chalcopyrite Sb<sub>2</sub>SnZn, +2.4% strain applied along the [110] axis | HSE06 | computed energy gap 0.37 eV [observed: unstrained Sb2SnZn (chalcopyrite, I-42d): band gap 0.4 eV]